GaEt3 adsorbed on amorphous SiO2 with 4.1 OH per nm², coverage 0.69 per nm², intact; RPBE-D3//r2SCAN+rVV10 (remark: the same calculation in r2SCAN+rVV10 missed its lab check; one small patch, and a learned potential made the glass; the surface is metastable, as it has a lower form); adsorption energy (negative if bound) -0.79 eV
Ir(MeCp)(chd) adsorbed on Ir(111) precovered with 5.6 CO per nm², 1.61 nm² cell, chd: 1,3-cyclohexadiene; r2SCAN+rVV10//rev-vdW-DF2 (remark: the same calculation in rev-vdW-DF2 missed its lab check on clean surfaces; includes a transfer of charge that depends on the cell, and is probably overstated); adsorption energy E_ads (negative = bound) -1.19 eV
AlMe2Cl on the (0001) face of bare Ti, coverage 0.84 per nm², intact; rev-vdW-DF2 (remark: the same calculation in r2SCAN+rVV10 missed its lab check; the program warned about an electronic state; counts from the monomer, though the vapour can be largely dimers; at best metastable, as a reacted form is lower in r2SCAN+rVV10); adsorption energy (negative if bound) -2.37 eV
InMe3 adsorbed on fluorinated monoclinic HfO2(-111), with 18.3 F per nm², coverage 0.76 per nm², intact; ωB97M-V//r2SCAN+rVV10 (remark: not checked against measurements; partly dissociated, with a bond stretched by over 18%; the surface is metastable, as it has a lower form; at best metastable, as a reacted form is lower in r2SCAN+rVV10; a bond of the surface opens); adsorption energy (negative if bound) -0.99 eV
Ti(NMe2)4 adsorbed on bare AlN(10-10), coverage 0.59 per nm², intact; rev-vdW-DF2//r2SCAN+rVV10 (remark: not checked against measurements; partly dissociated, with a bond stretched by over 18%); adsorption energy (negative if bound) -4.20 eV
3-hexyne adsorbed on Si(100)-(2×1), with one H on each dimer atom, coverage 0.85 per nm², intact; HSE06-D3//r2SCAN+rVV10 (remark: not checked against measurements; at best metastable, as a reacted form is lower in r2SCAN+rVV10); adsorption energy (negative if bound) -0.47 eV
CO adsorbed on Mo(110) precovered with 5.3 C per nm², 1.12 nm² cell; r2SCAN+rVV10//rev-vdW-DF2 (remark: the same calculation in rev-vdW-DF2 missed its lab check on clean surfaces; the surface itself rearranges; the layer has a lower arrangement that the search missed); adsorption energy E_ads (negative = bound) -2.32 eV; shift in adsorption energy vs. the clean surface (positive if weaker) -0.16 eV
SiI3CH3 adsorbed on Mo/Si-terminated tetragonal MoSi2(110); RPBE//rev-vdW-DF2 (remark: the same calculation in rev-vdW-DF2 missed its lab check); adsorption energy E_ads (negative = bound) -1.19 eV; E_form using CH4, SiH4, HI and H2 gases as references -2.78 eV
NH3 adsorbed on bare bixbyite In2O3(111), coverage 0.56 per nm², intact; rev-vdW-DF2//r2SCAN+rVV10; adsorption energy (negative if bound) -0.95 eV
SiI3OC(CH3)(CHC(CH3)(O)) adsorption on Si-terminated NiSi2(111); RPBE//rev-vdW-DF2 (remark: the same calculation in rev-vdW-DF2 missed its lab check; a lower, chelated state may have been missed); adsorption energy E_ads (negative = bound) -0.23 eV; formation energy w.r.t. CH4(g), H2O(g), SiH4(g), HI(g) and H2(g) 4.20 eV
HF adsorbed on Ge(111), with one Cl on each top Ge atom, coverage 0.80 per nm², intact; RPBE-D3//r2SCAN+rVV10 (remark: not checked against measurements); adsorption energy (negative if bound) -0.14 eV
RuO4 on an amorphous InGaZnO4 film surface with [OH] = 6.9 nm⁻², coverage 0.86 per nm², intact; HSE06-D3//r2SCAN+rVV10 (remark: not checked against measurements; one small patch, and a learned potential made the glass; the surface is metastable, as it has a lower form); adsorption energy (negative if bound) -0.83 eV
Zr(NMe2)4 adsorbed on W(110), with half a layer of O in threefold hollows (2×1), coverage 0.88 per nm², intact; r2SCAN+rVV10 (remark: not checked against measurements; partly dissociated, with a bond stretched by over 18%); adsorption energy (negative if bound) -3.13 eV
HCl/fluorinated rutile-TiO2(110) (F_t 5.2 nm⁻², F_br 5.2 nm⁻²), coverage 0.87 per nm², intact; HSE06-D3//r2SCAN+rVV10 (remark: not checked against measurements; depends on the slab's thickness; the surface is metastable, as it has a lower form); adsorption energy (negative if bound) -0.25 eV
NH3 on hydroxyl-covered α-Al2O3 (1-102) with μ1-OH and bridging OH densities of 4.1 and 4.1 nm⁻², respectively, coverage 0.82 per nm², intact; ωB97M-V//r2SCAN+rVV10 (remark: not checked against measurements); adsorption energy (negative if bound) -1.98 eV
MoF6 adsorbate on a clean CoSi2(111) substrate ending in a Si/Co/Si trilayer, coverage 0.91 per nm², intact; vdW-DF2 (remark: not checked against measurements; partly dissociated, with a bond stretched by over 18%; distant slab atoms move, so it may depend on the cell's size; at best metastable, as a reacted form is lower in r2SCAN+rVV10); adsorption energy (negative if bound) -2.03 eV
CH4 on I-precovered Ru(0001) (5.9 I/nm²), 1.02 nm² cell; rev-vdW-DF2 (remark: this method missed its lab check on clean surfaces); adsorption energy E_ads (negative = bound) -0.23 eV; shift in adsorption energy vs. the clean surface (positive if weaker) -0.10 eV
cyclo[CH(SiH3)CHCHCHCH] adsorbed on Si/Ti-terminated C54-TiSi2(131) (axes a < b < c); rev-vdW-DF2 (remark: this method missed its lab check); adsorption energy E_ads (negative = bound) -2.38 eV; E_f [SiH4(g)/CH4(g)/H2(g) reference] 3.62 eV
RhCl(CO)2 adsorbed on Al/Rh-terminated RhAl(110) precovered with 11.9 H per nm², 1.01 nm² cell; RPBE//rev-vdW-DF2 (remark: the same calculation in rev-vdW-DF2 missed its lab check on clean surfaces); adsorption energy E_ads (negative = bound) -1.66 eV
adsorbed CH3CH2CH2CH3 on the Ru/Si-terminated (110) surface of CsCl-type RuSi; rev-vdW-DF2 (remark: this method missed its lab check); adsorption energy E_ads (negative = bound) -0.46 eV; reaction energy of formation from gaseous CH4 and gaseous H2 1.50 eV
WF6 adsorbed on amorphous Si3N4 with 4.3 NH2 and 4.3 NH per nm², coverage 0.86 per nm², intact; r2SCAN+rVV10 (remark: not checked against measurements; partly dissociated, with a bond stretched by over 18%; one small patch, and a learned potential made the glass; the surface is metastable, as it has a lower form); adsorption energy (negative if bound) -1.37 eV
CH3CHO adsorbed on Si-terminated IrSi(011) (axes b < a < c); RPBE//rev-vdW-DF2 (remark: the same calculation in rev-vdW-DF2 missed its lab check); adsorption energy E_ads (negative = bound) -0.79 eV; E_f [CH4(g)/H2O(g)/H2(g) reference] 1.91 eV
hexafluorobutadiene adsorbed on θ-TaN(0001), with a full layer of NH in the places of the next N, coverage 1.12 per nm², intact; vdW-DF2 (remark: not checked against measurements; an idealized termination); adsorption energy (negative if bound) -0.41 eV
clean In0.5Ga0.5As(110) with adsorbed TiCl4, coverage 0.69 per nm², intact; RPBE-D3//r2SCAN+rVV10 (remark: the same calculation in r2SCAN+rVV10 missed its lab check; the alloy is an ordered stand-in); adsorption energy (negative if bound) -0.86 eV
AlHMe2 adsorbed on Si0.5Ge0.5(100)-(2×1), with one H on each dimer atom, coverage 0.82 per nm², intact; r2SCAN+rVV10 (remark: not checked against measurements; one random arrangement of the alloy; counts from the monomer, though the vapour can be largely dimers); adsorption energy (negative if bound) -0.71 eV
CH2CCH2/RhSi(011) (MnP-type, Si-terminated, axes b < a < c); optB88-vdW//rev-vdW-DF2 (remark: the same calculation in rev-vdW-DF2 missed its lab check); adsorption energy E_ads (negative = bound) -1.79 eV; reaction energy of formation from gaseous CH4 and gaseous H2 2.85 eV
RuCp2 adsorbed on bare Cu2O(111), coverage 0.81 per nm², intact; ωB97M-V//r2SCAN+rVV10 (remark: not checked against measurements); adsorption energy (negative if bound) -1.19 eV
NH3 bound to hydroxylated bixbyite-phase Y2O3(111), areal density of bridging OH 3.1/nm², coverage 0.52 per nm², intact; RPBE-D3//r2SCAN+rVV10 (remark: not checked against measurements; a bond of the surface opens); adsorption energy (negative if bound) -0.77 eV
NiCp2 adsorbed on Ni/Si-terminated NiSi(111) precovered with 1.3 (Cp) per nm², 1.54 nm² cell; optB88-vdW//rev-vdW-DF2 (remark: the same calculation in rev-vdW-DF2 missed its lab check on clean surfaces); adsorption energy E_ads (negative = bound) -1.57 eV; shift in adsorption energy vs. the clean surface (positive if weaker) 0.34 eV
tBuCOOH adsorbed on bare Cu(111), coverage 1.14 per nm², intact; rev-vdW-DF2 (remark: the same calculation in r2SCAN+rVV10 missed its lab check); adsorption energy (negative if bound) -0.62 eV
CF2 adsorbate on a substrate-free WSe2 monolayer, coverage 0.66 per nm², intact; rev-vdW-DF2//r2SCAN+rVV10 (remark: not checked against measurements); adsorption energy (negative if bound) -0.16 eV
(3-dimethylaminopropyl)dimethylindium adsorbed on bare β-Ga2O3(010), coverage 0.73 per nm², intact; rev-vdW-DF2//r2SCAN+rVV10 (remark: not checked against measurements; partly dissociated, with a bond stretched by over 18%; the surface is metastable, as it has a lower form; at best metastable, as a reacted form is lower in r2SCAN+rVV10); adsorption energy (negative if bound) -2.77 eV